DFT results

Crystal	Case	Functional	Vertical displacement of GeHSiCl3 at 18.39 fs [Å]	Vertical displacement of GeHSiCl3 at 35.99 fs [Å]	Vertical displacement of GeHSiCl3 at 55.79 fs [Å]	Vertical displacement of GeHSiCl3 at 90.99 fs [Å]	Vertical displacement of GeHSiCl3 at 126.19 fs [Å]	Vertical displacement of GeHSiCl3 at 137.19 fs [Å]
Si0.5Ge0.5(100)-(2×1):H surface (initially one H per dimer atom) with HCl added at a coverage of 3.3 nm⁻²	recoil ejection of GeHSiCl3 from the surface, kick along the outward normal to the group GeHSiCl3 as a whole, which has 1 Ge-Ge and 1 Ge-Si bonds to the surface and whose Ge lies 3.46 Å below the highest atom, 1.22 nm² cell at 0 K, one trajectory after a recoil of 9.963 eV	r²SCAN molecular dynamics	0.550	1.04	1.54	2.01	2.51	3.07